compound	symmetry	case	functional	result
Ba₂LaNbO₆	#87	ε_[100] = +1.6%, uniaxial	WC	computed minimum vertical band gap 3.136 eV
VS₂	#166	-	optB86b-vdW	near-Fermi-level density of states (DOS, window half-width ≈ 0.2 eV) 0.732 states/eV per atom; mean magnitude of the group velocity on the Fermi surface 3.064 10⁵ m/s; highest spin magnetic moment among all atomic sites 0.001 μ_B
Rb₂LuGaBr₆	#148	-	r2SCAN	m_e* 0.68 m0
InB4P5	R3m	-	PBEsol	volume 14 Å3/atom
Rb₂SeO₂F₄	#87	keeping the Rb₂TeO₂F₄ lattice	r2SCAN	lowest zone-centre optic mode frequency (negative when imaginary) 38.10 cm-1; average high-frequency dielectric constant 2.051; orientationally averaged refractive index in the long-wavelength limit 1.432; birefringence Δn (n_e − n_o) 0.030
Sr2Ni2Ru2Si3Ge	C2	-0.75% biaxial strain in the (001) plane	PBEsol	volume 17 Å3/atom
Al₃NiPt₄	#139	-	HSE06	volume 14 Å3/atom
Ta₂Ti₃Ge	#166	-	PBEsol	near-Fermi-level density of states (DOS, window half-width ≈ 0.2 eV) 1.203 states/eV per atom; Hill shear modulus 46.71 GPa; polycrystalline Young's modulus (Hill) 127.3 GPa; C11 183.1 GPa; C12 134.1 GPa; C13 119.8 GPa